| Formula | Space group | Case | Method | Remark | Result |
|---|---|---|---|---|---|
| homogeneous gas-phase protolytic reaction between RhH(CO)4 and HCOOH producing Rh(HCOO)(CO)4 and H2 | - | - | r2SCAN-D4//ωB97X-D3(BJ) | the same calculation in ωB97M-V missed its lab check on transition metals' reaction enthalpies | reaction enthalpy ΔH_r (298 K) 46.2 kJ mol⁻¹ |
| rutile TiO2 | - | (101) film at 0% biaxial strain, space group I212121, the ideal rutile cell's axes | GGA-PBEsol | the same calculation in r2SCAN+rVV10 missed its lab check; its symmetry isn't settled; r2SCAN+rVV10 missed a lab check of how strain shifts anatase's soft mode; undoped rutile TiO2 comes out much too soft | polar soft-mode frequency ω_SM along a 105 1/cm; wavenumber of the soft transverse optical phonon polarised along b 105 1/cm; soft-mode frequency along the c axis 74 1/cm; soft-mode fraction of the ionic dielectric constant along a 0.33; relative weight of the soft mode in the phonon part of the permittivity (E ∥ b) 0.65; Δε_soft/ε_ion along c 0.99 |
| aqueous [Ta(C6H5O)(OH)4(H2O)] | - | octahedral, singlet, ligand bound by 1 phenolic O; ligand, in any protonation state: phenolate | B3LYP-D4/C-PCM with no outer waters | - | highest ν_harm 3829 1/cm |
| gas-phase dissociative electron attachment e⁻ + SnH2(NMe3) → SnH(NMe3)⁻ (as loosely held pieces) + H | - | - | ωB97M-V//ωB97X-D3(BJ) | not checked against measurements | thermochemical threshold at 0 K 2.37 eV |
| oxidative reaction of the HO2⁻ ion with the Ge–Ge linkage of GeF3–GeH3 (a molecular model of germanium) in aqueous medium | - | multistep oxidation in 1 M etchant with 3 extra explicit solvent waters | ωB97M-V/C-PCM//B3LYP-D4 | this method missed its lab check | reactant-complex free energy at 25 °C, referenced to the free reactants 48.3 kJ mol⁻¹; ΔG(INT1, adduct) at 25 °C relative to separated reactants -62.3 kJ mol⁻¹; relative Gibbs energy of the adduct INT2 (25 °C, separated reactants as zero) -53.1 kJ mol⁻¹; ΔG‡(TS3) relative to separated reactants (Ge–O scission + 2 H transfers, 25 °C) -13.9 kJ mol⁻¹; G(INT3, adduct) − G(separated reactants) at 25 °C -78.4 kJ mol⁻¹; Gibbs free energy of the fourth intermediate (adduct) relative to the separated reactants at 25 °C 1.3 kJ mol⁻¹ |
| pseudomorphic rhodium on iridium (110) | - | - | r2SCAN+rVV10 | this method missed its lab check on wetting | formation energy per atom of monolayer 1 relative to the unstrained bulk metal (negative = wetting) -0.38 eV; ΔE per atom for adding monolayer 2 from unstrained bulk metal -0.02 eV; ΔE per atom for adding monolayer 3 from unstrained bulk metal -0.02 eV; Δγ for the first monolayer, bulk-metal reference -0.59 J/m^2; average energy per atom to desorb the whole first monolayer as free atoms 6.17 eV; energy per atom for the first ML to go subsurface, under the outermost substrate layer 0.40 eV |
| Si(100)-(2×1) slab fully F-capped at the dimers, one F per dimer atom | - | etch step (*Si)2SiF2 + F(g) → (*Si)SiF3 + *Si• (F• breaking the Si-Si back bond; once the site has reacted with 1 F2), 1.18 nm² surface cell | r2SCAN+rVV10 | not checked against measurements; its electronic state is in doubt | reaction energy referenced to the separated reactants -4.11 eV |
| Ir_6/β-Si3N4(10-10), NH2 density 4.5 nm⁻², NH density 4.5 nm⁻² | - | no chemical reaction with the support | rev-vdW-DF2 | the same calculation in r2SCAN+rVV10 missed its lab check; may include a change of the surface itself; an atom lies within the surface; the flat form isn't level | energy of the heaped or upright form less the flat-lying form -0.30 eV |
| gas-phase dissociation AlH2(NMe3) → AlH2 + NMe3 | - | - | B2GP-PLYP-D3(BJ)//ωB97X-D3(BJ) | not checked against measurements | bond dissociation energy D_0 1.19 eV |
| the aqueous cleavage of the Ge-O bond of GeCl(OH)2-OGeH3 (a cluster model of GeO2) by H3PO4 | - | 3 further explicit waters, etchant at 1 mol/L, associative path | LC-ωPBE-D3(BJ)/SMD//B3LYP-D4 | this method missed its lab check; the change with temperature is unreliable; rough, as its top isn't a saddle | log10 of the pseudo-first-order Eyring rate constant per bond in s⁻¹ at 80 °C and 1 mol/L etchant 4.9; log10 of the pseudo-first-order Eyring rate constant per bond in s⁻¹ at 160 °C and 1 mol/L etchant 4.2 |
| O-precovered Ru(0001) (0.25 ML, hcp sites, 2×2) | - | C atom (bonded to 2 H and 2 C; one of 2 alike) of intact adsorbed BuSH, adsorbed at an areal density of 0.99/nm² | PBEsol ΔSCF on r2SCAN+rVV10 geometries | its lab check passed, but had no case like this; the hole is probably overscreened in this small cell | C 1s BE (vs. E_F, one-point calibration to experiment) 284.72 eV |
| BaGa2H2 | P-3m1 | r2SCAN-relaxed structure | GGA-PBEsol | - | average Fermi velocity 5.59 ×10⁵ m/s |
| FeB-type TiSi | Pnma | relaxed using the r2SCAN functional, b the shortest axis and a the longest | GGA-PBEsol | - | average Fermi velocity 3.68 ×10⁵ m/s |
| amorphous SiO2 surface bearing 4.1 OH per square nanometer | - | etch step (*O)3Si(OH) + H2O(g) → (*O)2Si(OH)2 + *OH (H2O breaking the Si-O back bond, with a neighbouring group of the surface as the proton's relay), reaction site: Si, initial bonds to O: 1.59, 1.62, 1.64 and 1.65 Å, bond broken: 1.65 Å, cell area: 1.45 nm² | HSE06-D3(BJ)//r2SCAN+rVV10 with a ωB97M-V cluster correction | not checked against measurements; one patch of a glass that a learned potential made; one site of one small amorphous model; the surface is metastable, as it has a lower form | binding energy of the reactant to the surface (negative if bound) -0.64 eV; ΔE_rxn from isolated reactants to product -0.70 eV |
| bare Co(0001) | - | ordered monolayer of the thiol C2H6S (R-SH → RS* + ½ H2, R = ethyl), 3.81 molecules per nm², 1 per cell | rev-vdW-DF2 | not checked against measurements | ΔE_rxn per molecule (vs uncoated surface + gas, negative if favourable) -1.81 eV; monolayer formation energy per unit area from the uncoated surface and the gas (negative if favourable) -6.9 eV/nm²; work function of the surface without the monolayer 5.23 eV |
| initially bare Al(111), after adsorbing 1.2 O per nm² | - | 0.83 nm² cell | r2SCAN+rVV10 | this method missed its lab check on level shifts | work function Φ 4.15 eV; modification-induced work function change, ΔΦ -0.04 eV |
| an O vacancy near the interface of amorphous Al2O3 on amorphous In3GaZn2O8 | - | 3.9 Å into the amorphous In3GaZn2O8 from interface 1, at a site bonded to 1 Ga + 2 In + 1 Zn | TASK | one site in one model; a metastable level in HSE06; the glass itself may hold the carrier; not converged with the cell's size; a charge may be bound only by the small cell; the same calculation in HSE06 missed its lab check | (+1/0) charge transition level above the VBM of amorphous In3GaZn2O8 1.40 eV |
| gas-phase reaction HfCp2Cl2 + cyclo[NHSiH2NHSiH2] → Hf(cyclo[NSiH2NHSiH2])CpCl2 + CpH | - | second reactant: a molecular model of a silazane ring of two Si; surface modeled: silicon nitride | transition-state theory with Eckart tunneling on r2SCAN-D4//ωB97X-D3(BJ) | not checked against measurements; a structure keeps a stray imaginary mode | log10 k at 100 °C (high-pressure limit, k in cm³ molecule⁻¹ s⁻¹) -29.8; log10 k at 200 °C (high-pressure limit, k in cm³ molecule⁻¹ s⁻¹) -26.8; log10 k at 300 °C (high-pressure limit, k in cm³ molecule⁻¹ s⁻¹) -24.9; log10 k at 400 °C (high-pressure limit, k in cm³ molecule⁻¹ s⁻¹) -23.4 |
| adsorbate-free Rh(111) | - | Cl atom (bonded to 3 Rh of the surface) of the adsorbed product of the step TiCl4 → TiCl3* + Cl*, adsorbed at an areal density of 1.01/nm² | PBEsol ΔSCF on r2SCAN+rVV10 geometries | its lab check passed, but had no case like this; the product may have lower forms | Cl 2p3/2 BE (vs. E_F, one-point calibration to experiment) 198.67 eV |
| amorphous In-Zn oxide (In:Zn = 2:1) | - | O atom (bonded to 2 In and 2 Zn; 2.89 Å from the defect) at interstitial H (charge +1; as a hydroxyl; nearest metals Zn at 2.7 Å, In at 2.7 Å, In at 2.9 Å, Zn at 3.0 Å and In at 3.2 Å) | LAK on r2SCAN geometries | such values missed their lab check; a learned potential made the glass | ¹⁷O quadrupole coupling constant (C_Q) -1.15 MHz |
| a-InGaZnO (In:Ga:Zn = 1:2:1) | - | O atom (neighbours Ga at 1.91 Å (which has 5 O), Ga at 1.94 Å (4 O), Zn at 2.04 Å (4 O), In at 2.14 Å (6 O)), non-defective cell, melt-quench realization 4 | HSE06 ΔSCF on r2SCAN geometries | not checked against measurements; a learned potential made the glass | O 1s BE shift vs. mean O BE of the defect-free film 0.76 eV |
| RuAl | Pm-3m | S bound to the Al vacancy, S coordinated by 8 Ru and 6 Al, vacancy formation energy included, S referenced to S2 gas and removed Al to elemental Al | r²SCAN | not checked against measurements | E_sol (no ZPE) 0.83 eV; ZPE-corrected solution energy 0.84 eV |
| B4C | Cm | interstitial W | DD-RSH-CAM | a lower state may be missing; a charge may not be stable; this method missed its lab check | lowest stable charge state -3 e |
| HBr adsorbed on bare hexagonal La2O3(0001) | - | coverage 0.83 per nm², intact | r2SCAN+rVV10 | at best metastable, as a reacted form is lower in r2SCAN+rVV10 | closest bonding distance of adsorbate Br to surface La 3.37 angstrom; largest Δr(Br–H) upon adsorption 0.012 angstrom |